Simulation summary

At the r2SCAN with independent particles and G0W0's gap level, perovskite CsCaH3 (space group Pm-3m) (gap: G0W0, wavelength: 589, thickness: 500) shows a high-frequency dielectric constant ε_∞ in the independent-particle approximation of 2.76.
According to DFT-r2SCAN, Cs3Al2F9 (space group R3m) has a D_calc of 4.06 g/cm3, a decomposition energy ΔE_d (compound minus competing phases) of 0 meV/atom and a crystal binding energy relative to isolated atoms of 4.80 eV atom⁻¹.
According to rev-vdW-DF2, NaGeCl3 (space group No. 161) has a net magnetic moment μ of 0.00 μB per atom.
At the r2SCAN+U+rVV10 level, Rb2CuMnCl6 (space group R-3m) shows a D_calc of 3.51 g/cm3, a decomposition energy ΔE_d (compound minus competing phases) of 10 meV/atom and a DOS at the Fermi level of 0.16 per eV per atom.